DFT results

DFT-r2SCAN gives CsIr2Ga2 (I4/mmm) a shear modulus of 36 GPa and a Young's modulus of 96 GPa.
DFT-r2SCAN gives Lu3In (Pm-3m, no. 221) a shear modulus of 35 GPa and a Young's modulus of 88 GPa.
DFT-r2SCAN gives HfAu2 (I4/mmm, no. 139) (no spin) a shear modulus of 34 GPa and a Young's modulus of 94 GPa.
DFT-r2SCAN gives Cu2AuSn (Pmmn) a shear modulus of 30 GPa and a Young's modulus of 83 GPa.
DFT-r2SCAN gives Sr2MnPdO5 (P4/mmm, no. 123) a shear modulus of 62 GPa and a Young's modulus of 164 GPa.
r2SCAN+rVV10 predicts that TlTaN2Br6 (Cm, no. 8) has a shear modulus of 6 GPa and a Young's modulus of 17 GPa.
DFT-r2SCAN predicts that ScVO4 (P2/c, no. 13) has a shear modulus of 43 GPa and a Young's modulus of 119 GPa.
DFT-r2SCAN gives Sc3NiAl5 (Imma) a shear modulus of 75 GPa and a Young's modulus of 181 GPa.
DFT-r2SCAN gives α-CaAlF5 a shear modulus of 40 GPa and a Young's modulus of 105 GPa.
r2SCAN+U predicts that ramsdellite MnO2 (Pnma, no. 62) has a shear modulus of 83 GPa and a Young's modulus of 211 GPa.
DFT-r2SCAN gives SrCaGa4H4 (P-3m1, no. 164) a shear modulus of 46 GPa and a Young's modulus of 107 GPa.
r2SCAN+rVV10 gives K6Mg5(CO3)8 (R-3, no. 148) a shear modulus of 28 GPa and a Young's modulus of 76 GPa.
r2SCAN+rVV10 predicts that KNa5O3 (R-3m, no. 166) has a shear modulus of 13 GPa and a Young's modulus of 32 GPa.
r2SCAN+rVV10 gives TlPbSbO3 (P-1, no. 2) a shear modulus of 18 GPa and a Young's modulus of 45 GPa.
DFT-r2SCAN predicts that TiWFe2B2 (P-62m, no. 189) has a shear modulus of 182.5 GPa and a Young's modulus of 441 GPa.
r2SCAN+rVV10 gives Pb6Mg2Ge11O30 (P3) a shear modulus of 42 GPa and a Young's modulus of 102 GPa.